DFT results

| Crystal | Case | Theory | Remark | Lower limit of log10 of the uptake rate on Cu(111) over that on SiO2 (150 °C) | Lower limit of log10 of the uptake rate on Cu(111) over that on SiO2 (250 °C) | Lower limit of log10 of the uptake rate on Cu(111) over that on SiO2 (350 °C) | Upper limit of log10 of the uptake rate on Cu(111) over that on SiO2 (150 °C) | Upper limit of log10 of the uptake rate on Cu(111) over that on SiO2 (250 °C) | Upper limit of log10 of the uptake rate on Cu(111) over that on SiO2 (350 °C) |
|---|---|---|---|---|---|---|---|---|---|
| clean copper (111) versus OH-terminated amorphous SiO2 (4.1 OH/nm²) | initial uptake of dichlorobis(cyclopentadienyl)hafnium after the inhibitor acetylacetone (enol) (100 Pa; a full layer wherever it stays), precursor gas at 10 Pa | transition-state theory on rev-vdW-DF2//r²SCAN+rVV10 (no better than guessing on published processes) | this method missed its lab check on sticking probabilities; first steps on ideal surfaces, not a film's selectivity; one patch of a glass that a learned potential made; the limits are for a further step that takes 1 s or no time; the reference surface relaxed to a lower form; the slab has a lower form; this approach missed its lab check on selectivity; uptake on Cu(111) may be too low; uptake on SiO2 may be too low | -6.3 | -6.2 | -4.9 | 0.6 | 0.8 | 1.0 |